DFT results

Formula, Symmetry, Case, Method, Result, experiment
Ti2NiS4, "P2/m, No. 10", -, r2SCAN, rigidity modulus 57 GPa; Young's modulus of elasticity 139 GPa, -
Mg3KSbTe2, "P6_3/mmc, No. 194", -, HSE06, computed VBM–CBM gap 1.88 eV, -
Al2Fe3Si4, "Cmcm, No. 63", "neutral point defect V_Fe, Fe-rich", r2SCAN, formation enthalpy 2.34 eV, -
Co8OsO4(SO4)7, Cmm2, -, r2SCAN+U, E_form -1.49 eV per atom, -
TaGaCs2Se4S, "C2, No. 5", start: r²SCAN, GW (G0W0 from r2SCAN), computed VBM–CBM gap 1.41 eV, -
2H-BaMnO3, P63/mmc, -, r2SCAN+U, weighted surface energy γ̄ (Wulff shape) 0.81 J/m²; percentage of total facet area from the dominant form in the equilibrium morphology 68 %; Wulff shape flatness 1; crystal elongation from the Wulff construction 2.13; ECS sphericity 0.86; formation energy ΔEf for a 5 nm crystallite -2.443 eV per atom, -
CdP2, Pna21, -, r2SCAN+rVV10, ρ 4.18 g cm⁻³; decomposition energy ΔEd (compound minus competing phases) -28 meV per atom; atomisation energy per atom 2.98 eV per atom, "density 4.19 g/cm³ (α, single crystal, directly measured density)"
Mn2Mg5O8, "Immm, No. 71", -, r2SCAN+U, ρ 3.96 g cm⁻³; decomposition energy ΔEd (compound minus competing phases) 28 meV per atom, -
SbTe5, "C2, No. 5", -, r2SCAN+D4, ρ 5.93 g cm⁻³; decomposition energy ΔEd (compound minus competing phases) 27 meV per atom, -
BiGeSe2I, C2/m, (20-1) surface, r2SCAN+D4, surface formation energy 0.29 J/m², -
Ru5WTi2B2 (100) surface, "P4/mbm, No. 127", -, r2SCAN, surface formation energy 3.01 J/m², -
Al3Fe7B8, "P6/mmm, No. 191", -, r2SCAN, "maximum on-site magnetic moment 1.89 Bohr magnetons; saturation magnetization 0.85 T; magnitude of the spin polarization at the Fermi level 35 %; lowest energy among non-FM spin configurations, referenced to FM 46 meV per magnetic atom", -
InNb3C2, "P6_3/mmc, No. 194", -, r2SCAN, rigidity modulus 128 GPa; Young's modulus of elasticity 317 GPa, -
AlFe4Ti2SiH (021) surface, "Pmmm, No. 47", no spin, r2SCAN, surface formation energy 2.88 J/m², -
RhIr7BeHgAl6, P4/nmm, -, r2SCAN, computed VBM–CBM gap 0.00 eV, -
HfSiO (110) surface, "Cmcm, No. 63", -, RPBE, energy of nitrogen adsorption with the revised Perdew–Burke–Ernzerhof (RPBE) functional -0.54 eV, -